Computed values

- (100)-oriented tetragonal AlZrTaO6 surface [P42nm, no. 102], 9.3 Å slab: DFT (PBEsol) surface energy σ 1.25 J/m²
- (10-10)-oriented ε-In2S3 surface, 3.8 Å slab: PET-OMAD-S (machine-learned potential) surface energy σ 0.23 J/m²
- (110)-oriented tetragonal RhNi4Al5 surface [P4/mmm, no. 123], 6.1 Å slab: DFT (PBEsol) surface energy σ 1.85 J/m²
- (110)-oriented tetragonal Zr2Pd2AlSb surface [I-42d, no. 122], 8.8 Å slab: HISS+SOC (remark: doubtful: it includes the strain energy of another functional's geometry) surface energy σ 1.90 J/m²
- (11-20)-oriented rhombohedral LiRuO3 surface [R-3c, no. 167], 10.1 Å slab: MACE-MPA-0 (machine-learned potential) surface energy σ 0.96 J/m²
- (11-20)-oriented rhombohedral Mg4RhAu2Ag surface [R-3m, no. 166], 4.5 Å slab: PET-MAD-S 1.6 (machine-learned potential) surface energy σ 1.05 J/m²
- Ga2O3 [Pbcn], (010) surface, 7.5 Å film: SevenNet-l3i5 (machine-learned potential) surface energy σ 1.34 J/m²
- (100)-oriented tetragonal MgLaRhSi2 surface [I-4m2, no. 119], 8.2 Å slab: r2SCAN+SOC (remark: doubtful: it includes the strain energy of another functional's geometry) surface energy σ 1.41 J/m²